DFT results

compound & case & functional & remark & ¹⁷O NMR quadrupolar coupling parameter C_Q [MHz] \\
\hline
low-density a-InGaZnO4 (ρ = 5.24 g/cm³) & O atom (bonded to 1 In and 2 Ga at 1.82 to 2.07 Å), defect-free, quenched sample 5 & HSE06 on r2SCAN geometries & such values missed their lab check; a learned potential made the glass & 6.03 \\